* CuAl (Pnma, orthorhombic): r2SCAN average atomic basin volume of copper from Bader analysis 18.4 Å³, average atomic basin volume of aluminum from Bader analysis 8.2 Å³
* BaNi2Ge (Pmmn, orthorhombic): r2SCAN average atomic basin volume of barium from Bader analysis 28.3 Å³, average atomic basin volume of nickel from Bader analysis 16.2 Å³, average atomic basin volume of germanium from Bader analysis 21.2 Å³
* GaHf5S8 (C2/m, monoclinic): r2SCAN average atomic basin volume of gallium from Bader analysis 28.8 Å³, average atomic basin volume of hafnium from Bader analysis 12.8 Å³, average atomic basin volume of sulfur from Bader analysis 25.6 Å³
* ErRuGe (Pnma, orthorhombic): r2SCAN average atomic basin volume of erbium from Bader analysis 15.4 Å³, average atomic basin volume of ruthenium from Bader analysis 20.8 Å³, average atomic basin volume of germanium from Bader analysis 18.3 Å³
* Zr6Sn2C (Fm-3m, cubic): r2SCAN average atomic basin volume of zirconium from Bader analysis 17.8 Å³, average atomic basin volume of tin from Bader analysis 31.8 Å³, average atomic basin volume of carbon from Bader analysis 14.3 Å³
* Mn4Co4GeSi3 (Pm): r2SCAN average atomic basin volume of manganese from Bader analysis 10.8 Å³, average atomic basin volume of cobalt from Bader analysis 12.6 Å³, average atomic basin volume of germanium from Bader analysis 14.8 Å³, average atomic basin volume of silicon from Bader analysis 12.8 Å³
* Ta3Pt4 (I4/mmm): r2SCAN average atomic basin volume of tantalum from Bader analysis 13.6 Å³, average atomic basin volume of platinum from Bader analysis 18.6 Å³
* Ca3NbAs3O (Pnma, orthorhombic): r2SCAN average atomic basin volume of calcium from Bader analysis 14.4 Å³, average atomic basin volume of niobium from Bader analysis 16.2 Å³, average atomic basin volume of arsenic from Bader analysis 39.8 Å³, average atomic basin volume of oxygen from Bader analysis 17.2 Å³
* BaYbMgAs2 (Cmc21, orthorhombic): r2SCAN+rVV10 average atomic basin volume of barium from Bader analysis 29.5 Å³, average atomic basin volume of ytterbium from Bader analysis 17.6 Å³, average atomic basin volume of magnesium from Bader analysis 7.0 Å³, average atomic basin volume of arsenic from Bader analysis 41.3 Å³
* Ca3ScPd4 (P4/mmm, tetragonal): r2SCAN average atomic basin volume of calcium from Bader analysis 13.5 Å³, average atomic basin volume of scandium from Bader analysis 11.0 Å³, average atomic basin volume of palladium from Bader analysis 28.2 Å³
* TmNi4As2 (P42/mnm): r2SCAN average atomic basin volume of thulium from Bader analysis 14.1 Å³, average atomic basin volume of nickel from Bader analysis 11.8 Å³, average atomic basin volume of arsenic from Bader analysis 17.1 Å³
* Y8CSe4S3 (R-3m, rhombohedral): r2SCAN average atomic basin volume of yttrium from Bader analysis 15.5 Å³, average atomic basin volume of carbon from Bader analysis 22.2 Å³, average atomic basin volume of selenium from Bader analysis 31.4 Å³, average atomic basin volume of sulfur from Bader analysis 26.9 Å³
* C2H6NaO3PSe (P21/c): r2SCAN+rVV10 average atomic basin volume of sodium from Bader analysis 8.8 Å³, average atomic basin volume of hydrogen from Bader analysis 6.3 Å³, average atomic basin volume of carbon from Bader analysis 10.3 Å³, average atomic basin volume of phosphorus from Bader analysis 5.1 Å³, average atomic basin volume of oxygen from Bader analysis 17.3 Å³, average atomic basin volume of selenium from Bader analysis 32.4 Å³
* Y2Ir4Ge3Si (P-4m2): r2SCAN average atomic basin volume of yttrium from Bader analysis 14.9 Å³, average atomic basin volume of iridium from Bader analysis 22.7 Å³, average atomic basin volume of germanium from Bader analysis 14.2 Å³, average atomic basin volume of silicon from Bader analysis 11.5 Å³
* monoclinic zinc molybdate: r2SCAN average atomic basin volume of zinc from Bader analysis 8.7 Å³, average atomic basin volume of molybdenum from Bader analysis 8.7 Å³, average atomic basin volume of oxygen from Bader analysis 12.0 Å³
* SrZrSi3O9 (P-6c2, hexagonal): r2SCAN average atomic basin volume of strontium from Bader analysis 19.2 Å³, average atomic basin volume of zirconium from Bader analysis 10.0 Å³, average atomic basin volume of silicon from Bader analysis 2.8 Å³, average atomic basin volume of oxygen from Bader analysis 16.7 Å³
* La2Ru3PtGe4 (P-4m2, tetragonal): r2SCAN average atomic basin volume of lanthanum from Bader analysis 21.2 Å³, average atomic basin volume of ruthenium from Bader analysis 18.8 Å³, average atomic basin volume of platinum from Bader analysis 21.9 Å³, average atomic basin volume of germanium from Bader analysis 17.1 Å³
* NdAuSn (P63/mmc, hexagonal): r2SCAN average atomic basin volume of neodymium from Bader analysis 21.3 Å³, average atomic basin volume of gold from Bader analysis 27.8 Å³, average atomic basin volume of tin from Bader analysis 27.5 Å³
* VRhIr2 (Cmcm): r2SCAN average atomic basin volume of vanadium from Bader analysis 8.6 Å³, average atomic basin volume of rhodium from Bader analysis 13.9 Å³, average atomic basin volume of iridium from Bader analysis 16.0 Å³
* Hf3Fe2Au (P4/mmm, tetragonal): r2SCAN average atomic basin volume of hafnium from Bader analysis 14.5 Å³, average atomic basin volume of iron from Bader analysis 17.6 Å³, average atomic basin volume of gold from Bader analysis 23.8 Å³
* Ba2GaZrSe5 (Cmc21): r2SCAN+rVV10 average atomic basin volume of barium from Bader analysis 26.5 Å³, average atomic basin volume of gallium from Bader analysis 15.5 Å³, average atomic basin volume of zirconium from Bader analysis 15.1 Å³, average atomic basin volume of selenium from Bader analysis 33.7 Å³
* YCoRh2C (P4/mmm): r2SCAN average atomic basin volume of yttrium from Bader analysis 13.0 Å³, average atomic basin volume of cobalt from Bader analysis 12.4 Å³, average atomic basin volume of rhodium from Bader analysis 17.1 Å³, average atomic basin volume of carbon from Bader analysis 8.3 Å³
* Ca2Cd3O5 (C2/m, monoclinic): r2SCAN average atomic basin volume of calcium from Bader analysis 11.2 Å³, average atomic basin volume of cadmium from Bader analysis 14.4 Å³, average atomic basin volume of oxygen from Bader analysis 13.4 Å³
* Mn2Co (Pnma, orthorhombic): r2SCAN average atomic basin volume of manganese from Bader analysis 12.2 Å³, average atomic basin volume of cobalt from Bader analysis 13.7 Å³
* Pd5TlTe (P4/mmm, tetragonal): r2SCAN average atomic basin volume of palladium from Bader analysis 17.4 Å³, average atomic basin volume of thallium from Bader analysis 17.7 Å³, average atomic basin volume of tellurium from Bader analysis 20.4 Å³
* NiB2O4 (C2/c): r2SCAN+U average atomic basin volume of nickel from Bader analysis 8.6 Å³, average atomic basin volume of boron from Bader analysis 1.2 Å³, average atomic basin volume of oxygen from Bader analysis 10.7 Å³
* Ac2RhBr (R-3m, rhombohedral): r2SCAN+rVV10 average atomic basin volume of actinium from Bader analysis 29.5 Å³, average atomic basin volume of rhodium from Bader analysis 33.4 Å³, average atomic basin volume of bromine from Bader analysis 38.7 Å³
* Ca2MgSn3Te6 (C2/m): r2SCAN+rVV10 average atomic basin volume of calcium from Bader analysis 14.8 Å³, average atomic basin volume of magnesium from Bader analysis 7.4 Å³, average atomic basin volume of tin from Bader analysis 25.6 Å³, average atomic basin volume of tellurium from Bader analysis 43.8 Å³
* Ti10CrBi4Sb (I422, tetragonal): r2SCAN average atomic basin volume of titanium from Bader analysis 13.6 Å³, average atomic basin volume of chromium from Bader analysis 19.0 Å³, average atomic basin volume of bismuth from Bader analysis 30.6 Å³, average atomic basin volume of antimony from Bader analysis 27.8 Å³
* Ti2Pd9Te (P4/mmm, tetragonal): r2SCAN average atomic basin volume of titanium from Bader analysis 9.6 Å³, average atomic basin volume of palladium from Bader analysis 16.3 Å³, average atomic basin volume of tellurium from Bader analysis 20.2 Å³
* LaAg9Zn3 (C2/m): r2SCAN average atomic basin volume of lanthanum from Bader analysis 22.4 Å³, average atomic basin volume of silver from Bader analysis 19.0 Å³, average atomic basin volume of zinc from Bader analysis 14.1 Å³
* WPt5 (P-62m, hexagonal): r2SCAN average atomic basin volume of tungsten from Bader analysis 12.6 Å³, average atomic basin volume of platinum from Bader analysis 15.8 Å³